Calculated properties

With optB86b-vdW, we obtain for Ta2O5 (Cmmm) an E<sub>f</sub> of -3.02 eV per atom. Experiment gives Ta2O5 (phase not stated) a formation enthalpy of -2090 kJ/mol (298 K).
Calculations on Ga<sub>2</sub>AlNAs<sub>2</sub> (Cm, monoclinic) with PET-OMat-S (machine-learned potential) yield a frequency of the lowest Γ-point optical mode (negative values denote imaginary frequencies) of 83.50 1/cm.